Computed values

Task: estimate the r2SCAN+rVV10 result for a shorted capacitor of polar (Pca21) HfO2 (001) between RuAl(110) electrodes (8 cation planes thick, CsCl-type RuAl strained to fit the film, abrupt single-domain model, polarization counted from cubic fluorite, polarized from bottom to top, with one O moved from the film's outermost layer into the electrode at the bottom interface, one per 79 Å², neutral cell) (remark: not checked against measurements).
Answer: distance from the moved O to the nearest Al (after relaxation) 1.81 Å

Task: estimate the RPBE//r2SCAN+rVV10 result for the reaction Ga-O-H* + SiMe3(NMe2) → Ga-O-SiMe3* + HNMe2 (next cycle's ligand exchange; following O-H* + GaMe3 → O-GaMe2* + CH4 and then O-GaMe2* + H2O → O-GaMe(OH)* + CH4 and then O-GaMe(OH)* + H2O → O-Ga(OH)2* + CH4; the grafted Ga is bonded to one O and one OH of the surface) on α-cristobalite SiO$_{2}$(101) surface with 4.9 single silanol groups/nm² (1.63 nm² cell) (remark: not checked against measurements; the starting surface has a lower form).
Answer: reaction energy (from the separated reactants to the separated products) -0.64 eV, reaction energy (from the separated reactants to the separated products, at the best site found) -0.55 eV, reaction energy (from the separated reactants to the adsorbed products, before desorption) -0.41 eV and desorption energy of the gaseous product -0.23 eV

Q: What does rev-vdW-DF2 give for a lone Rh adatom on F/Si(111) with every first-layer Si atom bearing one F (remark: the same calculation in r2SCAN+rVV10 missed its lab check on barriers; the adatom is metastable, as it's lower once it enters or rearranges the surface; it may sink or react before it hops; it lies within the top layers, so is no ordinary adatom; the saddle lies beneath the surface; an idealized termination)?
A: The hopping diffusion barrier in the easiest direction is 0.258 eV.

Task: estimate the r2SCAN+rVV10 result for the reaction H* + H* → H2(g) (recombinative desorption) at a threefold atom at the trench's edge and the dimer atom that it bears (In-H and As-H) on otherwise clean InAs(001)-β2(2×4) (2.96 nm² cell).
Answer: H-H distance at the transition state (a bond that the reaction forms) 1.20 Å, In-H distance at the transition state (a bond that the reaction breaks) 1.90 Å, As-H distance at the transition state (a bond that the reaction breaks) 1.75 Å and lower bound on the transition state's imaginary frequency 1319 cm-1

Q: What does r2SCAN give for the V_P-F complex near the interface of Al$_{2}$O$_{3}$ on In-terminated InP(001) (2.0 Å into the InP from interface 1, the upper cation-terminated (001) face of InP against Al2O3) (remark: one site in one model; one charge is only metastable; includes a wider rearrangement of the stack; the same calculation in HSE06 missed its lab check)?
A: The transition level above valence band of InP (-1/-2) is 1.48 eV.

Q: What does PBEsol on HSE06 geometries give for Ba$_\text{Hf}$-V$_\text{O}$ in monoclinic hafnia (charge -3, spin 1/2, on the O site with 3 Hf at a mean 2.08 Å, about C1 symmetry, nucleus: Hf with 6 O at 2.15 to 2.41 Å, with the most spin) (remark: hardly checked against measurements for such a metal; the orbital term is left out, and may be large; the isotropic part lacks core polarization)?
A: The isotropic ¹⁷⁷Hf hyperfine coupling a is 148 MHz and the axial ¹⁷⁷Hf hyperfine coupling b (A∥ = a + 2b) is -8.94 MHz.

Task: estimate the r2SCAN+rVV10//rev-vdW-DF2 result for the splitting of surface-bound SiBr$_{3}$N(CH$_{3}$)$_{2}$ into surface-bound SiBr$_{2}$N(CH$_{3}$)$_{2}$ and one bromine adatom on the molybdenum/silicon-terminated (110) face of tetragonal MoSi$_{2}$ (remark: not checked against measurements; an adsorbate has partly split).
Answer: reaction energy (each species adsorbed separately) -0.49 eV

Task: estimate the r2SCAN result for Cl on O's site next to Ga on Al's site in α-Al2O3 (R-3c) (charge +1, atom: Cl with 3 Al at 2.13 to 2.25 Å, 1 Ga at 2.30 Å and 7 O at 2.68 to 2.75 Å, part of the defect).
Answer: Bader charge of Cl (ground state) -0.85 e